DFT results

formula	system	functional	remark	reaction energy from the separated reactants to the adsorbed products [eV]
clean TiN(100) surface	reaction WCl5 → WCl4* + Cl* at a full inhibitor layer of aniline (bound by aniline → C6H6N* + ½ H2; 4.5 per nm²), less one molecule per cell,, 1.78 nm² periodic slab model	rev-vdW-DF2//r2SCAN+rVV10	not checked against measurements	-3.68